{"formula": "Mn2O4H", "sg": "No. 4", "xc": "r²SCAN+U+rVV10", "heat of formation [eV per atom]": -1.73}
{"formula": "MoLuI2Cl4", "sg": "No. 51", "xc": "r²SCAN+U", "largest atomic magnetic moment [μ_B]": 2.18, "saturation magnetisation μ_0M_s [T]": 0.00, "energetic preference for ferromagnetism over the lowest-lying alternative ordering [meV per magnetic atom]": -88}
{"formula": "OsCu2Br6", "sg": "No. 148", "xc": "r²SCAN+rVV10", "largest atomic magnetic moment [μ_B]": 1.00, "saturation magnetisation μ_0M_s [T]": 0.00, "energetic preference for ferromagnetism over the lowest-lying alternative ordering [meV per magnetic atom]": -3}
{"formula": "RuZr2", "sg": "No. 140", "xc": "DFT (r2SCAN)", "magnetization M [μB/atom]": 0.00}